## TbFeO3 [Pnma]
r²SCAN+U results
remark: 4f levels left out
formation energy relative to the convex hull: 0.0 meV atom⁻¹
volumetric mass density: 7.69 g/cm³
net non-4f magnetic moment: 0.00 μB per formula unit
lab value: density 7.66 g/cm³ (orthorhombic perovskite)

## IrMgLiO$_{4}$ [Imma]
r²SCAN shifted to the HSE06 gap results
long-wavelength index of refraction: 2.26
high-frequency dielectric constant ε$_{∞}$: 5.12
optical constant n at 589 nm: 2.54
birefringence in the long-wavelength limit: 0.481
Δn at 589 nm: 0.748
direct absorption onset at α = 1 μm⁻¹: 2.31 eV

## ZnIr$_{2}$Ti$_{3}$ [P4/mmm]
r2SCAN results
maximum ρλ over the transport axes: 19.6 ×10⁻¹⁶ Ω m²

## TaNa$_{2}$PN$_{4}$ [I$\bar{4}$]
r2SCAN results
hole effective mass in the ab plane: 2.4 m0
c-axis hole effective mass: 2.0 m0